crystal	symmetry	system	theory	result
Ti2IrSi3	P4/mmm	-	HSE06	theoretical band-gap energy 0.00 eV
rhombohedral Al3As5BGa	No. 160	using the InAl3BAs5 cell parameters	MGGAC	theoretical direct band gap 0.994 eV
rhombohedral AlGeTe2	No. 166	-	MACE-MPA-0 (machine-learned potential)	C44 43.07 GPa; ν_VRH 0.249; vL (polycrystal) 3.927 km/s; polycrystalline shear wave velocity 2.271 km/s; elastic Debye temperature θD 253.3 K
CuPSe	Pmn21	-	optB88-vdW	cell volume per atom 18.6 Å^3/atom